First-principles data

With DFT (PBEsol), we obtain for CdZn₃O₄ (Amm2) (remark: doubtful: the gap is so narrow that the bands may be inverted) a reciprocal of the direction-averaged inverse hole effective mass of 0.199 m0.
With rev-vdW-DF2, we obtain for a neutral H interstitial defect in WMo₃Te₈ (Pmm2) (24 atoms/cell) a computed largest spacing between adjacent energy levels near the Fermi level of 0.399 eV and a computed energy of the lowest unoccupied state relative to the highest occupied state of 0.000 eV.